{"compound": "triclinic Li2C2O2N8·4H2O", "space_group": "P-1", "method": "r²SCAN+rVV10", "single-crystal elastic constant C24 [GPa]": -10.0, "single-crystal elastic constant C25 [GPa]": 4.6, "single-crystal elastic constant C26 [GPa]": -6.8, "single-crystal elastic constant C34 [GPa]": -1.9, "single-crystal elastic constant C35 [GPa]": -10.5, "single-crystal elastic constant C36 [GPa]": -8.1}
{"compound": "tetragonal Hf4Ni4Si7", "space_group": "I4/mmm", "method": "DFT (r2SCAN)", "single-crystal elastic constant C11 [GPa]": 353, "single-crystal elastic constant C12 [GPa]": 117, "single-crystal elastic constant C13 [GPa]": 92.3, "single-crystal elastic constant C33 [GPa]": 338, "single-crystal elastic constant C44 [GPa]": 93.1, "single-crystal elastic constant C66 [GPa]": 129}
{"compound": "monoclinic ScTa2NbC4", "space_group": "P2/m", "method": "DFT (r2SCAN)", "single-crystal elastic constant C44 [GPa]": 231, "single-crystal elastic constant C55 [GPa]": 230, "single-crystal elastic constant C66 [GPa]": 213, "single-crystal elastic constant C15 [GPa]": -30.5, "single-crystal elastic constant C25 [GPa]": 28.1, "single-crystal elastic constant C35 [GPa]": -5.2}
{"compound": "orthorhombic CoGe2", "space_group": "Cmce", "method": "DFT (r2SCAN)", "single-crystal elastic constant C11 [GPa]": 251, "single-crystal elastic constant C12 [GPa]": 91.4, "single-crystal elastic constant C13 [GPa]": 90.5, "single-crystal elastic constant C22 [GPa]": 260, "single-crystal elastic constant C23 [GPa]": 86.7, "single-crystal elastic constant C33 [GPa]": 261}
{"compound": "monoclinic BaCuScSe3", "space_group": "P2_1/m", "method": "r²SCAN+rVV10", "single-crystal elastic constant C44 [GPa]": 31.7, "single-crystal elastic constant C55 [GPa]": 26.7, "single-crystal elastic constant C66 [GPa]": 44.3, "single-crystal elastic constant C15 [GPa]": -7.4, "single-crystal elastic constant C25 [GPa]": -2.0, "single-crystal elastic constant C35 [GPa]": 2.5}
{"compound": "monoclinic HgV4O10", "space_group": "C2/m", "method": "r²SCAN+U", "single-crystal elastic constant C46 [GPa]": -5.3}
{"compound": "triclinic C21H13CdNO4", "space_group": "P-1", "method": "r²SCAN+rVV10", "single-crystal elastic constant C24 [GPa]": 0.8, "single-crystal elastic constant C25 [GPa]": -7.7, "single-crystal elastic constant C26 [GPa]": -6.4, "single-crystal elastic constant C34 [GPa]": -0.3, "single-crystal elastic constant C35 [GPa]": -16.4, "single-crystal elastic constant C36 [GPa]": -4.7}
{"compound": "monoclinic ScAg2Au8", "space_group": "C2/m", "method": "DFT (r2SCAN)", "single-crystal elastic constant C44 [GPa]": 50.1, "single-crystal elastic constant C55 [GPa]": 25.5, "single-crystal elastic constant C66 [GPa]": 42.5, "single-crystal elastic constant C15 [GPa]": -8.2, "single-crystal elastic constant C25 [GPa]": -2.5, "single-crystal elastic constant C35 [GPa]": 9.9}
{"compound": "monoclinic NiCoP4O12", "space_group": "C2/c", "method": "r²SCAN+U", "single-crystal elastic constant C46 [GPa]": -6.8}
{"compound": "orthorhombic RbSrCl3", "space_group": "Pnma", "method": "r²SCAN+rVV10", "single-crystal elastic constant C11 [GPa]": 42.8, "single-crystal elastic constant C12 [GPa]": 14.3, "single-crystal elastic constant C13 [GPa]": 21.5, "single-crystal elastic constant C22 [GPa]": 38.8, "single-crystal elastic constant C23 [GPa]": 15.3, "single-crystal elastic constant C33 [GPa]": 25.2}
{"compound": "SrGe(AsO4)2", "space_group": "C2/m", "method": "DFT (r2SCAN)", "single-crystal elastic constant C11 [GPa]": 115, "single-crystal elastic constant C12 [GPa]": 58.9, "single-crystal elastic constant C13 [GPa]": 29.9, "single-crystal elastic constant C22 [GPa]": 242, "single-crystal elastic constant C23 [GPa]": 47.7, "single-crystal elastic constant C33 [GPa]": 120}
{"compound": "Zn2TiF8", "space_group": "C2/m", "method": "DFT (r2SCAN)", "single-crystal elastic constant C44 [GPa]": 26.5, "single-crystal elastic constant C55 [GPa]": 16.1, "single-crystal elastic constant C66 [GPa]": 19.6, "single-crystal elastic constant C15 [GPa]": -22.9, "single-crystal elastic constant C25 [GPa]": -3.1, "single-crystal elastic constant C35 [GPa]": -6.1}
{"compound": "rhombohedral LaMg3As3", "space_group": "R-3", "method": "r²SCAN+rVV10", "single-crystal elastic constant C11 [GPa]": 105, "single-crystal elastic constant C12 [GPa]": 38.8, "single-crystal elastic constant C13 [GPa]": 34.5, "single-crystal elastic constant C33 [GPa]": 90.5, "single-crystal elastic constant C44 [GPa]": 43.9, "single-crystal elastic constant C14 [GPa]": 1.2}
{"compound": "monoclinic V7Te12", "space_group": "C2/m", "method": "r²SCAN+rVV10", "single-crystal elastic constant C11 [GPa]": 93.7, "single-crystal elastic constant C12 [GPa]": 21.9, "single-crystal elastic constant C13 [GPa]": 23.9, "single-crystal elastic constant C22 [GPa]": 92.4, "single-crystal elastic constant C23 [GPa]": 23.0, "single-crystal elastic constant C33 [GPa]": 56.1}
{"compound": "trigonal SrHf(AsO4)2", "space_group": "P-3", "method": "DFT (r2SCAN)", "single-crystal elastic constant C11 [GPa]": 71.9, "single-crystal elastic constant C12 [GPa]": -5.0, "single-crystal elastic constant C13 [GPa]": 43.1, "single-crystal elastic constant C33 [GPa]": 98.7, "single-crystal elastic constant C44 [GPa]": 43.0, "single-crystal elastic constant C14 [GPa]": 15.8}
{"compound": "monoclinic YGe2", "space_group": "Cm", "method": "DFT (r2SCAN)", "single-crystal elastic constant C11 [GPa]": 115, "single-crystal elastic constant C12 [GPa]": 61.5, "single-crystal elastic constant C13 [GPa]": 27.1, "single-crystal elastic constant C22 [GPa]": 146, "single-crystal elastic constant C23 [GPa]": 33.8, "single-crystal elastic constant C33 [GPa]": 159}
{"compound": "Sr2BiNiO6", "space_group": "I4/m", "method": "r²SCAN+U", "single-crystal elastic constant C11 [GPa]": 223, "single-crystal elastic constant C12 [GPa]": 91.7, "single-crystal elastic constant C13 [GPa]": 94.6, "single-crystal elastic constant C33 [GPa]": 178, "single-crystal elastic constant C44 [GPa]": 48.1, "single-crystal elastic constant C66 [GPa]": 86.1}
{"compound": "triclinic C5H8LiNO4", "space_group": "P1", "method": "r²SCAN+rVV10", "single-crystal elastic constant C44 [GPa]": 9.9, "single-crystal elastic constant C55 [GPa]": 7.7, "single-crystal elastic constant C66 [GPa]": 21.4, "single-crystal elastic constant C14 [GPa]": -1.1, "single-crystal elastic constant C15 [GPa]": -3.4, "single-crystal elastic constant C16 [GPa]": 0.3}
{"compound": "orthorhombic ordered V5Ge1.5Si1.5", "space_group": "Fmm2", "method": "DFT (r2SCAN)", "single-crystal elastic constant C11 [GPa]": 332, "single-crystal elastic constant C12 [GPa]": 57.2, "single-crystal elastic constant C13 [GPa]": 60.9, "single-crystal elastic constant C22 [GPa]": 338, "single-crystal elastic constant C23 [GPa]": 83.3, "single-crystal elastic constant C33 [GPa]": 333}
{"compound": "BaSn2Te3", "space_group": "C2/c", "method": "r²SCAN+rVV10", "single-crystal elastic constant C46 [GPa]": -1.4}
{"compound": "MgAg8", "space_group": "I4/mmm", "method": "DFT (r2SCAN)", "single-crystal elastic constant C11 [GPa]": 149, "single-crystal elastic constant C12 [GPa]": 55.1, "single-crystal elastic constant C13 [GPa]": 86.2, "single-crystal elastic constant C33 [GPa]": 117, "single-crystal elastic constant C44 [GPa]": 44.6, "single-crystal elastic constant C66 [GPa]": 14.5}
{"compound": "hexagonal Mg3IrPd2In3", "space_group": "P-62m", "method": "DFT (r2SCAN)", "single-crystal elastic constant C11 [GPa]": 158, "single-crystal elastic constant C12 [GPa]": 94.9, "single-crystal elastic constant C13 [GPa]": 76.6, "single-crystal elastic constant C33 [GPa]": 85.3, "single-crystal elastic constant C44 [GPa]": 44.0}
{"compound": "Rb3NbS4", "space_group": "Pnma", "method": "r²SCAN+rVV10", "single-crystal elastic constant C44 [GPa]": 8.5, "single-crystal elastic constant C55 [GPa]": 8.7, "single-crystal elastic constant C66 [GPa]": 8.9}
{"compound": "Mo2RhB2", "space_group": "Immm", "method": "DFT (r2SCAN)", "single-crystal elastic constant C11 [GPa]": 519, "single-crystal elastic constant C12 [GPa]": 217, "single-crystal elastic constant C13 [GPa]": 238, "single-crystal elastic constant C22 [GPa]": 581, "single-crystal elastic constant C23 [GPa]": 130, "single-crystal elastic constant C33 [GPa]": 526}